Computed values

Y6As2P3Te (C2/m)
functional: DFT-r2SCAN
C11: 188 GPa
C12: 29.5 GPa
C13: 33.3 GPa
C22: 158 GPa
C23: 64.2 GPa
C33: 153 GPa

Ca2AuSb (Amm2)
functional: r²SCAN+rVV10
ε′(633 nm): 12
ε_2 at 633 nm: 14

Ra2InRuO6 (Fm-3m)
functional: DFT-r2SCAN
⟨q_Bader⟩(Ra): 1.63 e
⟨q_Bader⟩(In): 1.99 e
⟨q_Bader⟩(Ru): 2.09 e
⟨q_Bader⟩(O): -1.22 e

BaBeCl4 (Pnna)
functional: r²SCAN+rVV10
computed direct gap E_g^dir: 5.94 eV

VCoPt2 (P4/mmm)
functional: DFT-r2SCAN
bulk modulus B: 218 GPa

LiGe (I4_1/a)
functional: DFT-r2SCAN
reflectivity for light of wavelength 450 nm: 49 %
reflectivity for light of wavelength 550 nm: 51 %
reflectivity for light of wavelength 633 nm: 51 %
reflectivity for light of wavelength 650 nm: 50 %

Cs3AcBi2Se6 (C2/m)
functional: r²SCAN shifted to the HSE06 gap + SOC
refractive index at 589 nm normal to the ab plane: 3.07
refractive index n_b at 589 nm: 3.54
index of refraction along a at a wavelength of 589 nm: 3.56

Sc3ZrGa12 (P4/mmm)
functional: DFT-r2SCAN
⟨q_Bader⟩(Sc): 1.40 e
⟨q_Bader⟩(Zr): 1.29 e
⟨q_Bader⟩(Ga): -0.46 e